Simulation summary

r²SCAN + one-dimensional multiphonon theory with HSE06 coupling gives the Si_N-Mg_Si complex in beta-Si3N4 (P63/m, no. 176) (on N bonded to 3 Si at 1.74 Å on average, magnetization 0 μB per cell at charge +3 and 1 μB per cell at charge +2) (remark: it has rearranged away from the named sites; one vibration describes it poorly; the repulsion is overstated; such values missed their lab check badly, and real capture can be far faster) a σp(T = 300 K) for direct multiphonon capture of a hole at a defect of charge +2 of 1.9e-24 cm².
transition-state theory on RPBE with r²SCAN+rVV10's prefactor predicts that an isolated Au adatom on Ta(100) (remark: the same calculation in r2SCAN+rVV10 missed its lab check on barriers) has a hopping rate per path in the easiest direction at 25 °C of 190000 s⁻¹, a hopping rate per path in the easiest direction at 100 °C of 4.5e+06 s⁻¹, a hopping rate per path in the easiest direction at 250 °C of 1.7e+08 s⁻¹ and a hopping rate per path in the easiest direction at 400 °C of 1.2e+09 s⁻¹.
PBEsol on r²SCAN+rVV10 geometries predicts that an unsupported 8-cation-layer (110) slab cleaved from ferroelectric o-ZrO2 (Pca21) (polar axis: c, surface substitution: one O by 2 F, substitutions per face: 3, cell area: 37 Å²) (remark: not checked against measurements; it may have no barrier to the lower form; only metastable) has a surface energy γ (mean of both faces, relative to the crystal and free HF and H2O at 0 K) of -0.92 J m-2, a relative energy ΔE with the bulk m-phase (P21/c) and isolated HF and H2O at 0 K as reference states of -215.6 meV per cation and an absolute vacuum-level difference between the two surfaces of 0.00 eV.
r2SCAN gives La_Nb in NbAl3 (I4/mmm, no. 139) (remark: not checked against measurements) a defect formation energy of dissolved La, chemical potentials fixed by bulk La and bulk Nb of 3.27 eV.
r²SCAN+rVV10 gives a wurtzite-type Al0.67Sc0.33N(0001) capacitor with Ti-terminated TiN(111) electrodes at zero bias (8 cation planes thick, ordered alloy with zigzag chains of the rarer cation, rock-salt TiN strained to fit the film, abrupt single-domain model, polarized from bottom to top, with one added H atom in the layer of cation plane 5 from the bottom, one per 55 Å², neutral cell, planes counted from the interface that the polarization points away from) (remark: not checked against measurements; the electrode is strained by up to 5.6%) a local cation–anion polar displacement normal to the interface at cation plane 1 of 0.59 Å, a local cation–anion polar displacement normal to the interface at cation plane 2 of 0.48 Å, a local cation–anion polar displacement normal to the interface at cation plane 3 of 0.47 Å, a local cation–anion polar displacement normal to the interface at cation plane 4 of 0.48 Å, a local cation–anion polar displacement normal to the interface at cation plane 5 of 0.57 Å and a local cation–anion polar displacement normal to the interface at cation plane 6 of 0.59 Å.
r2SCAN predicts that a Zn atom (bonded to 4 O; 3.10 Å from the defect) at interstitial H (charge +1; as a hydroxyl; nearest metals Ga at 2.5 Å, In at 2.5 Å, Ga at 2.8 Å, Zn at 2.9 Å and In at 2.9 Å) in amorphous In-Ga-Zn oxide (In:Ga:Zn = 2:1:3) (remark: such values missed their lab check; a learned potential made the glass) has a QCC C_Q for Zn-67 of 12.3 MHz and an EFG asymmetry parameter η of 0.39.
r²SCAN + harmonic transition-state theory gives S migration by the interstitial mechanism in TiSi (Pnma) (in the fastest direction, along [010], under 1 bar each of H2S and H2, as if the solution stayed dilute and no compound formed) (remark: not checked against measurements) a base-10 logarithm of the permeability in atoms per meter per second at 100 °C of -44.0, a base-10 logarithm of the permeability in atoms per meter per second at 400 °C of -15.7 and a base-10 logarithm of the permeability in atoms per meter per second at 800 °C of -2.5.
r2SCAN predicts that Ca-Sn co-doped wurtzite AlN with 25% Ca and 25% Sn on the cation sites (zero external stress, random alloy modelled by one Al24Ca12Sn12N48 SQS) (remark: the same calculation in r2SCAN+rVV10 missed its lab check) has a k_t² of 9.2 %.
r²SCAN+rVV10 gives α-quartz SiO2(0001) with 9.7 F per nm², after adsorbing 2.8 HF per nm² (1.44 nm² cell) (remark: a rebuilt layer, which a real surface needn't reach) a VBM of the upper half of the slab vs. vacuum of -9.20 eV and a LUMO energy of the top half of the slab with respect to the vacuum level of -2.08 eV.
harmonic transition-state theory on rev-vdW-DF2 predicts that the reaction MoO2Br2* → MoO2Br* + Br* on Mo/Si-terminated tetragonal MoSi2(110) (remark: this method missed its lab check on barriers; it probably has a faster way to split) has a log10 of the forward rate constant in s⁻¹ at 200 °C of 11.0, a log10 of the forward rate constant in s⁻¹ at 300 °C of 11.4, a log10 of the forward rate constant in s⁻¹ at 400 °C of 11.6, a log10(k_rev/s⁻¹) at 300 °C, per site at unit coverages of 10.7 and a log10 of the reactive sticking coefficient at 300 °C of 0.0.
r2SCAN gives Cl trapped at a vacancy of Ir in IrSi (Pnma, no. 62) (Cl coordinated by 4 Si and 1 Ir, vacancy formation energy included, Cl from HCl releasing H2, removed Ir referenced to elemental Ir) (remark: not checked against measurements) a solution energy without ZPE correction of 4.25 eV and an E_sol (with ZPE) of 4.25 eV.
LAK on r²SCAN geometries predicts that an In atom (neighbours O at 2.07, 2.15, 2.22, 2.22, 2.24 and 2.25 Å; nearest metal Zn at 2.99 Å; 6.53 Å from the defect) at interstitial H (charge 0; as a hydroxyl; nearest metals Ga at 2.4 Å, Zn at 2.6 Å, In at 2.7 Å, Ga at 3.2 Å and Zn at 3.2 Å) in low-density amorphous InGaZnO4 (4.75 g/cm³) (remark: a learned potential made the glass; it may ionize in a larger cell) has an atomic s spin population ρs in the PAW sphere of 0.003 electrons, a spin-up minus spin-down p occupancy of the atom's PAW sphere of 0.000 electrons and an on-site d spin population (PAW sphere) of 0.000 electrons.
DD-PBE0 on HSE06 geometries gives Co on Y's site in cubic Y2O3 (Ia-3) (charge -2, spin 1, on the Y site with 6 O at a mean 2.28 Å, about C1 symmetry, nucleus: Co with 3 O at 2.01 to 2.09 Å, part of the defect and with the most spin) (remark: not checked against measurements) an e²Qq/h (⁵⁹Co) of 53.1 MHz.
ωB97M-V//ωB97X-D3(BJ) gives the gas-phase dissociative ionization e⁻ + InCl2(hfac) → InCl(hfac) + Cl⁺ + 2 e⁻ (hfac: hexafluoroacetylacetonato) (remark: not checked against measurements) a 0 K thermochemical limit for the reaction of 16.87 eV.
harmonic transition-state theory on rev-vdW-DF2 predicts that the loss of one H atom from adsorbed CH3CH2I to the Mo(110) surface, leaving CH2CH2I* and H*, at an oxygen precoverage of 10.7 atoms per nm² (A = 1.12 nm²) (remark: this method missed its lab check on clean surfaces' barriers; the layer rearranges into a higher form than its reference, and a lower one may exist; the layer rearranges into a lower form than its reference; the layer has a lower arrangement that the search missed; the barrier may be too high, as the path starts above the reactants' lowest state; further bonds break past the saddle) has a log10(k_rev/s⁻¹) at 300 °C, per site at unit coverages of 5.8.
r²SCAN+rVV10 + spin-orbit coupling gives free-standing 2H-WS2 monolayer with an Mo interstitial inside the layer (remark: the same atoms are lower as another defect; such values missed their lab check) a trap level Et − Ev (+/0) of -0.11 eV, a donor ionization energy (+/0) of 1.82 eV, a (+1/0) charge transition level relative to the vacuum level of -5.84 eV, an acceptor ionization energy (0/−) of 1.89 eV, a trap depth Ec − Et (0/−) of -0.18 eV and a (0/-1) charge transition level relative to the vacuum level of -3.83 eV.
DD-r²SCAN predicts that S on Zn's site in zinc-blende ZnS (F-43m) (in its lowest form at each charge) (remark: not checked against measurements) has a defect relaxation volume in charge state -1 at EF = E_VBM of 11.3 Å^3, a V_rel (q = -1, EF = CBM) of 1.4 Å^3, a biaxial strain coefficient of the defect formation energy ((001) plane, tensile positive), lowest value over all orientations, charge state -1, Fermi energy at the valence-band edge of -57 meV/%, an upper bound over defect orientations of the formation energy change per unit tensile biaxial strain in the (001) plane, charge -1, Fermi level at VBM of -39 meV/%, a rate of change of the formation energy with uniaxial-stress tensile strain along [110], q = -1, Fermi energy at the valence band edge, lowest value over orientations of -53 meV/% and a max. dE_f/dε over orientations (uniaxial stress ∥ [110], tensile ε > 0, q = -1, EF = E_VBM) of -6 meV/%.
r²SCAN with a full core hole gives a hydroxyl's O at interstitial H (charge +1) in amorphous 2:2:1 indium-gallium-zinc oxide (remark: such values missed their lab check; a learned potential made the glass; some sites include a lasting rearrangement of the glass) an O K-edge XAS centroid (528–548 eV, 1 eV broadening, calibrated to the measured ZnO peak), averaged over the 3 sites bonded to 2 In and 1 Ga of 539.33 eV, an O K-edge XAS centroid (528–548 eV, 1 eV broadening, calibrated to the measured ZnO peak), averaged over the 4 sites bonded to 2 In and 1 Zn of 539.35 eV, a mean O K-edge centroid energy for O bonded to 3 In (4 sites, 528–548 eV window, 1 eV broadening, calibrated against the experimental ZnO peak) of 539.30 eV, an O K-edge XAS centroid (528–548 eV, 1 eV broadening, calibrated to the measured ZnO peak), averaged over the 5 sites bonded to 1 In and 1 Ga of 539.74 eV, a site-averaged O K-edge XANES centroid for O coordinated by 1 In + 1 Ga + 1 Zn (4 sites, range 528–548 eV, broadening 1 eV, aligned to the experimental ZnO peak) of 539.35 eV and an O K-edge XAS centroid (528–548 eV, 1 eV broadening, calibrated to the measured ZnO peak), averaged over the 3 sites bonded to 1 In and 1 Zn of 539.16 eV.
HISS predicts that As on O's site in alpha-Al2O3 (R-3c) (net spin 1 μB at charge 0 and 0 μB at charge -1) (remark: such values missed their lab check) has a vertical emission energy for radiative electron capture at charge state 0 of 2.92 eV, a vertical optical transition energy for electron ionization at q = -1 of 5.38 eV, an Eem for hole capture at q = -1 (vertical, if radiative) of 4.07 eV and an E_abs for hole photoemission to the valence band from q = 0 (vertical) of 6.53 eV.
r²SCAN on HSE06 geometries gives the Cd_Ga-Ca_Ga complex in wurtzite GaN (P63mc, no. 186) (charge +1, spin 3/2, about C1 symmetry, nucleus: Ca with 4 N at 2.19 to 2.26 Å, part of the defect, 2.26 Å from the atom with the most spin) (remark: a state with opposed spins is lower; the ground state is unsure) an eQV_zz/h for ⁴³Ca of -2.13 MHz and a net spin within the atom's Voronoi cell of 0.060 electrons.
PBEsol (partly with r²SCAN force constants) + T-matrix and Boltzmann transport gives Pt_Ga in cubic GaAs (+1 charge state, 1 × 10²⁰ defects per cm³, excluding phonon scattering by free carriers) (remark: the same calculation in r2SCAN missed its lab check on dopants that give free carriers; rough, as its electronic state depends on the k-points; the force constants are rough; sensitive to a small gap between the defect's levels) a κL (300 K, defect mass perturbation only) of 22.2 W/(m K).
HSE06 on r²SCAN geometries gives an In atom (neighbours O at 2.08, 2.16, 2.20, 2.34 and 2.43 Å; H at 1.84 Å; nearest metal Ga at 3.19 Å; 1.84 Å from the defect) at an O vacancy holding one H (charge -1; as H on metal; the missing O was bonded to 1 In, 2 Ga and 1 Zn; nearest metals Zn at 2.1 Å, In at 2.2 Å, Ga at 2.2 Å, Ga at 2.8 Å and Zn at 3.1 Å) in amorphous 1:4:1 indium-gallium-zinc oxide (remark: such values missed their lab check, which had only other elements; a learned potential made the glass; it may ionize in a larger cell; metals trap two of the electrons, and in HSE06 such forms are almost never as stable as charge +1) a ¹¹⁵In quadrupolar coupling constant C_Q of 355 MHz and an EFG asymmetry parameter η of 0.27.
RPBE//r²SCAN+rVV10 predicts that the reaction Br* + H* → HBr(g) (recombinative desorption) at the two atoms of one dimer (Ge-Br and Sn-H) on Ge(001) 2×1 surface without co-adsorbates (surface supercell of 2.56 nm²) (remark: r2SCAN+rVV10 missed its lab check on barriers) has an activation energy barrier (Ea) of 1.19 eV, a reverse barrier from the adsorbed products of 0.10 eV and an effective energy barrier including the desorption step (largest climb from any state to any later state) of 1.19 eV.
HISS predicts that interstitial O in amorphous In-Zn oxide (In:Zn = 2:1) (at a site where it rests at charge 0 as a peroxide ion, with O bonded to In at 2.21 Å, In at 2.37 Å, and O bonded to In at 2.18 Å, In at 2.18 Å) (remark: a learned potential made the glass; not checked against measurements, and a related check on crystals missed; one site in one model; includes a lasting rearrangement of the glass) has a trap depth Ec − Et (0/2−) of 1.07 eV and a trap level Et − Ev (0/2−) of 1.76 eV.
ωB97X-D3(BJ) gives the gas-phase abstraction Ta(N(CH3)2)5 + OH → Ta(CH3NCH2)(N(CH3)2)4 + H2O a 298 K reaction entropy at 1 bar of 20.7 J/(mol K) and a ZPE contribution to the enthalpy of reaction of -3.3 kJ mol⁻¹.
r2SCAN gives grain-boundary W in fcc Cu (Σ27 symmetric tilt, (115) plane, [1-10] axis) (1.00 nm² per solute atom) (remark: not checked against measurements) a free-surface segregation energy, ΔE_seg^FS, relative to substitutional solute in bulk Cu, for the lowest-energy site on either fracture surface (negative = segregation favored) of -0.23 eV.
LAK on r²SCAN geometries predicts that an In atom (bonded to 6 O; to 5 O without the defect; 2.64 Å from the defect) at interstitial H (charge +1; as a hydroxyl; nearest metals Zn at 2.5 Å, Ga at 2.6 Å, In at 2.6 Å, In at 2.7 Å and In at 2.7 Å) in amorphous 2:3:1 indium-gallium-zinc oxide (remark: such values missed their lab check, which had only other elements; a learned potential made the glass; the sign means little, as η is near 1) has a ¹¹⁵In quadrupolar coupling constant C_Q of -206 MHz.
PBEsol at r²SCAN's lattice gives N on O's site next to N on O's site in cubic Sc2O3 (Ia-3) (charge +3, C1 symmetry) a length of the defect's N-N bond of 1.183 Å.
r²SCAN+rVV10 gives wurtzite ZnO doped with 8.33% Cd on the cation sites ((0001) growth plane, -1% biaxial strain, disorder represented by a single quasi-random Zn44Cd4O48 supercell) (remark: the same calculation in HSE06 missed its lab check) a computed energy band gap (counting any defect levels) of 1.02 eV.
r²SCAN+rVV10 predicts that a gain peak (mostly the antisymmetric deformation of CH3 bonded to Si) in the infrared difference spectrum (after less before, reacting groups only, field normal to the surface, 20 cm-1 line width) of the step O-H* + SiMe3(NMe2) → O-SiMe3* + HNMe2 on amorphous HfO2 surface carrying 6.7 × 10¹⁴ OH/cm² (simulation cell of 1.2 nm²) (remark: such values missed their lab check in r2SCAN+rVV10; one small patch, and a learned potential made the glass; the product may have lower forms) has a harmonic frequency of 1460 cm-1.
r2SCAN gives Co on Hf's site in HfZrO4 (P-1) (an ordered alloy) a net atomic charge of Co from Bader analysis, defect charge state +1 of 1.75 e, a net atomic charge of Co from Bader analysis, defect charge state -1 of 1.69 e, a net atomic charge of Co from Bader analysis, defect charge state -2 of 1.40 e and a net atomic charge of Co from Bader analysis, defect charge state -3 of 0.97 e.
ωB97M-V/SMD//B3LYP-D4 gives Ga–P bond oxidation in Ga(OH)2(H2O)-PH2 (GaP cluster model) by aqueous H2O2 (stepwise oxidative pathway, 1 M etchant, 6 added explicit waters) (remark: this method missed its lab check; probably too high, as this functional overestimates saddles with a long O-O bond; the metal has fewer neighbors than in many solids, so may react far more easily than its film; the metal may hold too few waters; ωB97M-V's barriers on metals are below measured ones) an effective activation Gibbs energy at 25 °C (maximum rise above the lowest preceding minimum, reactants included) of 99.3 kJ mol⁻¹ and a log10 of the Eyring rate constant per bond (s⁻¹) at 25 °C and 1 M etchant of -4.6.